Computed values

| Formula | Symmetry | Case | lab value | Method | Result |
|---|---|---|---|---|---|
| hawleyite (cadmium monosulfide) | - | sheared by +4.5% between the [110] and [001] axes | unstrained CdS (P63mc): thermal conductivity 0.2 W/(cm K) (300 K) | PET-OMat-S (machine-learned potential) | mean phonon thermal conductivity κ_ph at a temperature of 300 K 16.18 W/m·K; mean κ_lat of the monoisotopic crystal at T = 300 K 16.94 W/m·K |
| AlB2N2P | I-4m2, No. 119 | -3% [110] uniaxial strain | - | PET-OMAD-S+D3(BJ) (machine-learned potential) | mean phonon thermal conductivity κ_ph at a temperature of 300 K 76.22 W/m·K; κ_L perpendicular to c at 300 K 82.34 W/m·K; κ_L,c(300 K) 63.98 W/m·K; mean κ_lat of the monoisotopic crystal at T = 300 K 78.33 W/m·K |